DFT results

According to LDA, GaMgNi2 (space group Fm-3m, #225) (cell parameters taken from MgPd2Ga) has an electronic DOS in a window of about ±0.2 eV centered on the Fermi energy of 0.671 states/eV per atom, an average electron speed at the Fermi level of 5.034 10⁵ m/s and a largest local spin magnetic moment μ_spin of 0.000 μB.